Simulation summary

- CH4N2S in P21/c, at 8 GPa: HSE06+D3 (remark: doubtful: two programs disagree under rVV10) calculated Eg (direct) 5.031 eV
- La4CoPdN4 in #65: HSE06 hybrid DFT net magnetization 0.18 μB per atom
- BeZrIrAl in #215: PET-OMat-S (machine-learned potential) highest phonon frequency at q = 0 for the cell used in the calculation 459.0 1/cm, energy difference ΔE with respect to the F-43m ordered configuration 108.6 meV atom⁻¹
- 211 MAX phase Nb2AlC, +1.2% [1-100]/[11-20] shear strain: optPBE-vdW density of electronic states g(E) within roughly 0.2 eV on either side of the Fermi level 0.412 states/eV per atom, E(ε) − E(0) 0.706 meV atom⁻¹, σ_shear 1.275 GPa